amorphous InGaZnO4, O atom (bonded to 2 In and 1 Zn; 2.78 Å from the defect) at interstitial H (charge -1; as H on metal; nearest metals Ga at 1.6 Å, Zn at 1.7 Å, In at 2.9 Å, Zn at 3.0 Å and Zn at 3.5 Å); LAK on r²SCAN geometries (remark: such values missed their lab check; a learned potential made the glass; usually not the lowest form at this charge; includes a lasting rearrangement of the glass); C_Q(¹⁷O): 5.10 MHz